compound & symmetry & case & measured & functional & remark & calculated band gap [eV] \\
\hline
NaHSe & Ama2 & - & - & B3PW91 & - & 3.67 \\
Cd4Sn4SeS5Te2 & I4mm & - & - & DFT (PBEsol) & - & 0.00 \\
Ta$_{2}$RuNiSi$_{2}$ (11$\bar{2}$0) surface & R3m & 10.2 Å thick layer & - & hybrid DFT (HSE06) & doubtful: the gap is so narrow that the bands may be crossed or inverted & 0.13 \\
La2SnSe5 & - & (100) film, about 12 Å thick (on the ordered crystal's own axes), with S for the outermost Se & - & rev-vdW-DF2 & - & 0.00 \\
AgCuHgSiS4 & I-4 & (100) surface, 13.8 Å film & - & DFT (PBEsol) & - & 0.00 \\
Mg$_{2}$TeSO$_{8}$ & P$\bar{4}$m2 & - & - & SCAN0 & - & 6.23 \\
BaGaAlTe$_{4}$ (100) surface & P4/nbm & 12.6 Å thick layer & - & r2SCAN+D4 & - & 1.72 \\
Cs$_{3}$H$_{2}$F (100) surface & I4/mmm & 10.8 Å thick layer & - & rSCAN & - & 2.27 \\
Cd5HgS2Se4 & P1 & - & - & hybrid DFT (HSE06) & - & 1.38 \\
Pb$_{2}$RuBiO$_{6}$ & - & (001)-oriented film, roughly 8 angstroms thick, using the ordered phase's crystallographic axes, outermost lead atoms replaced by tin & - & PBEsol+DMFT & - & 0.77 \\
RaSb$_{2}$O$_{6}$ & P$\bar{3}$1m & - & - & hybrid DFT (HSE06) & - & 4.67 \\
PtPd (11$\bar{2}$0) surface & P$\bar{6}$m2 & 12.2 Å thick layer & - & DFT (LDA) & - & 0.00 \\
SrCaAuAl & Amm2 & (110) surface, 7.8 Å film & - & hybrid DFT (HSE06) & - & 0.00 \\
NaOsOCl4 & C2/m & sheet, 2 layers & - & HSE06+D3(BJ) & - & 0.00 \\
Zr2Ta2MoC5 & Imm2 & (010) surface, 6.8 Å film & - & DFT (PBEsol) & - & 0.00 \\
Fe$_{3}$Ir$_{8}$ & C2/m & - & - & HISS & - & 0.00 \\
MoNb3CN2(1 0 0) surface & Immm, no. 71 & 8.7 Å film & - & hybrid DFT (HSE06) & - & 0.00 \\
Ag$_{3}$PTe$_{2}$S$_{2}$ & Pc & - & - & PBEsol+D3 & - & 0.73 \\
Pd$_{4}$Cu$_{3}$Al$_{2}$ & P$\bar{3}$m1 & - & - & hybrid DFT (HSE06) & - & 0.00 \\
Pb$_{3}$Se$_{2}$Br$_{2}$ & P$\bar{1}$ & - & Pb3Se2Br2 (cubic): band gap 1.48 eV & GW (G0W0@r2SCAN) & - & 1.80 \\
Co2PtNi2 & C2/m & (001) surface, 4.0 Å film & - & PBEsol+DMFT & - & 0.00 \\
orthorhombic IrSi (010) surface & - & 6.5 Å thick layer & - & hybrid DFT (HSE06) & - & 0.00 \\
Ag$_{3}$AuSn$_{2}$Ti$_{2}$Te$_{8}$ & C2 & - & - & r2SCAN+D3(BJ) & - & 0.23 \\
KTaO$_{3}$ & R$\bar{3}$ & - & KTaO3 (cubic perovskite, Pm-3m): band gap 3.65 eV (77 K, second of two analyses of same data, Faraday effect) & vdW-DF-C09 & - & 4.48 \\
ordered AgGe$_{0.5}$Si$_{0.5}$S$_{2}$ (110) surface & Pmn2$_{1}$ & 10.3 Å thick layer & - & TASK & - & 2.76 \\
Zr6GeSb2 & P-62m & (10-10) surface, 19.5 Å film & - & hybrid DFT (HSE06) & - & 0.00 \\
Ir$_{2}$S$_{3}$ (010) surface & Pbcn & 9.0 Å thick layer & - & DFT (PBEsol) & - & 0.00 \\
GeSi$_{2}$C$_{3}$ & Cm & - & - & hybrid DFT (HSE06) & - & 1.22 \\
La$_{5}$CoAu$_{2}$ (010) surface & Pbam & 18.6 Å thick layer & - & DFT (PBEsol) & - & 0.00 \\
rock-salt TaC & Fm-3m & (001) surface, 6.7 Å film & - & DFT (LDA) & - & 0.00 \\
ordered AgInS$_{0.5}$TeSe$_{0.5}$ & C2 & - & - & hybrid DFT (HSE06) & - & 1.08 \\
WMo$_{2}$O$_{8}$ & P$\bar{3}$m1 & - & - & hybrid DFT (HSE06) & - & 0.00 \\